Simulation summary

VZn5Pt3 (Imm2) by HISS (remark: doubtful: the cell isn't fully relaxed) => magnetic moment per atom 0.3 μB per atom
Ba2F6Ni (#164), (10-10)-oriented surface, 9.9 Å film by DFT-PBEsol => magnetic moment per atom 0.2 μB per atom
MnPb2 (#140) by DFT-PBEsol (remark: not the ground state) => magnetic moment per atom 1.1 μB per atom
Fe (iron), (0001)-cut slab, about 8 Å thick, with Ag for the outermost Fe by LDA+SOC => magnetic moment per atom 0.3 μB per atom
NbCr2Se6 (C2/m) by HISS => magnetic moment per atom 0.6 μB per atom
Co3HgZn2Zr3 (#38) by DFT-r2SCAN => magnetic moment per atom 0.1 μB per atom
IrO6RhSr (#149) by DFT-PBEsol => magnetic moment per atom 0.2 μB per atom
Cd2Sm, (10-10)-cut slab, about 9 Å thick, with In for the outermost Cd by DFT-r2SCAN => magnetic moment per atom 2.2 μB per atom
Y2CoMnO6 (P21/c) by r2SCAN+rVV10 => magnetic moment per atom 0.6 μB per atom
Al5CoCuPt (#99), (110)-oriented surface, 6.0 Å film by HSE12s => magnetic moment per atom 0.2 μB per atom
GdLiS2 (#166) by DFT-r2SCAN => magnetic moment per atom 1.8 μB per atom
CuFe2Rh3 (#164), (10-10)-oriented surface, 10.8 Å film by DFT-PBEsol (remark: doubtful: the cell's symmetry or starting geometry may have kept it from a lower structure) => magnetic moment per atom 1.4 μB per atom